Mn12O5F19 (#1)
functional: HSE06
maximum absolute local magnetic moment on Mn (atomic-sphere integration): 4.22 μ_B
maximum absolute local magnetic moment on O (atomic-sphere integration): 0.11 μ_B

Cu-Au-Zn compound CuAuZn5 (#74)
functional: r2SCAN
mean Bader charge on copper atoms: -0.20 e
mean Bader charge on gold atoms: -0.78 e
mean Bader charge on zinc atoms: 0.20 e

Ti4Ge2CO (#164)
functional: r2SCAN
DOS at the Fermi level: 0.48 per eV per atom

Cu2SiTe3 (#43)
functional: r²SCAN+rVV10
energy offset between the first and second valence bands: 0.01 eV

Ca-In-Sn compound CaInSn4 (#65)
functional: r2SCAN
enthalpy of formation: -0.11 eV/atom

MgVSi2O6 (C2/c)
functional: r²SCAN+U
Pugh's ratio B/G: 1.84
longitudinal sound velocity v_L: 8.10 km s⁻¹
S-wave velocity V_S: 4.55 km s⁻¹
mean sound speed: 5.06 km s⁻¹
Θ_D: 679 K
κ_ph,min: 1.9 W/(m K)

Y3Pd4As4 (Immm)
functional: r2SCAN
DOS at the Fermi level: 0.28 per eV per atom

Zr8Co2RhCu (C222)
functional: r2SCAN
DOS at the Fermi level: 1.02 per eV per atom